Calculated properties

RuBa₂NaO₆, (110)-oriented slab, film thickness ~12 Å
functional: PBEsol+DMFT
largest lasting moment of a d shell in the paramagnet: 0.815 μB
largest instantaneous moment of a d shell: 1.810 μB
mass enhancement of the quasiparticles: 1.408

VMoSe₂Te₂ in P6̄m2
functional: PBEsol+DMFT
largest lasting moment of a d shell in the paramagnet: 0.705 μB
largest instantaneous moment of a d shell: 1.927 μB

MoPt6Pd in P4/mmm, Cu substituting for Pt (next to 4 Pd and 8 Pt), 1 in 24
functional: PBEsol+DMFT
largest lasting moment of a d shell in the paramagnet: 0.262 μB
largest instantaneous moment of a d shell: 1.811 μB

Co₂NiGe₂ in P6̄m2, (112̄0) surface plane, thickness t = 3.9 Å
functional: PBEsol+DMFT
remark: not the ground state
largest lasting moment of a d shell in the paramagnet: 0.723 μB
largest instantaneous moment of a d shell: 1.546 μB
mass enhancement of the quasiparticles: 2.149

B20 cobalt monosilicide
functional: PBEsol+DMFT
largest lasting moment of a d shell in the paramagnet: 0.057 μB
largest instantaneous moment of a d shell: 1.272 μB

MoSnSe₄ in Cm, two-dimensional crystal, 1L nanosheet
functional: PBEsol+DMFT
largest lasting moment of a d shell in the paramagnet: 0.177 μB
largest instantaneous moment of a d shell: 1.802 μB
mass enhancement of the quasiparticles: 1.115

NiCoCuS₄ in Imma, neutral Va_Cu center, 28-site supercell
functional: PBEsol+DMFT
largest lasting moment of a d shell in the paramagnet: 0.064 μB
largest instantaneous moment of a d shell: 1.316 μB

NiPt₂Fe₃ in C2/m, (100) surface plane, thickness t = 12.8 Å
functional: PBEsol+DMFT
largest lasting moment of a d shell in the paramagnet: 2.737 μB
largest instantaneous moment of a d shell: 2.905 μB

Ba2CuAuO4 in P4/mmm
functional: PBEsol+DMFT
largest lasting moment of a d shell in the paramagnet: 0.014 μB
largest instantaneous moment of a d shell: 0.468 μB

Ga₄CoRh₃ in P4/mmm, neutral Va_Co center, 32-site supercell
functional: PBEsol+DMFT
largest lasting moment of a d shell in the paramagnet: 0.341 μB
largest instantaneous moment of a d shell: 1.442 μB

Cr₅Te₆Se₂ in C2/m
functional: PBEsol+DMFT
largest lasting moment of a d shell in the paramagnet: 3.380 μB
largest instantaneous moment of a d shell: 3.606 μB

LT-PtTiGe, vanadium replacing Ge, 12.5% V doping
functional: PBEsol+DMFT
largest lasting moment of a d shell in the paramagnet: 1.436 μB
largest instantaneous moment of a d shell: 2.251 μB